Simulation summary

Si(111) with a full layer of F, one on each top Si atom, etch step (*Si)SiF3 + HF(g) → *SiH + SiF4(g) (HF breaking the last Si-Si back bond; once the site has reacted with 2 F2), 1.15 nm^2 surface supercell by r2SCAN+rVV10 (remark: an adsorbed atom starts beneath the surface) => interatomic Si-F distance in the activated complex (bond made by the reaction) 1.93 Å, interatomic Si-H distance in the activated complex (bond made by the reaction) 1.98 Å, r(F-H) at the TS, bond broken 1.07 Å, Si–Si distance at the saddle point, bond broken by the reaction 2.73 Å, lower bound on the imaginary frequency of the transition state 555 cm-1